Simulation summary

Sc₂RuIn [#123], at a pressure of 1.5 GPa
functional: MS2
density of states within about 0.2 eV of the Fermi energy: 0.342 states/eV per atom
⟨vF⟩: 5.717 10⁵ m/s